Compound & Symmetry & Case & Theory & Remark & Result \\
\hline
ZnO & - & platinum at the zinc position (Pt(Zn)), net spin 2 μB at charge +2 and 1 μB at charge +1 & HISS & the spin is unsure; such values missed their lab check & emission width at 0 K (electron capture at charge +2) 0.37 eV \\
ordered Hf0.5Zr0.5O2 & Pc, #7 & oxygen divacancy (v(O)–v(O)), on the O site with 2 Hf + 2 Zr neighbours at a mean 2.19 Å and the O site with 2 Hf + 2 Zr neighbours at a mean 2.19 Å, net spin 1 μB at charge +1 and 0 μB at charge 0, in a metastable form at charge +1 & HISS & the host also self-traps holes; such values missed their lab check & emission width at 0 K (hole capture at charge 0) 0.44 eV \\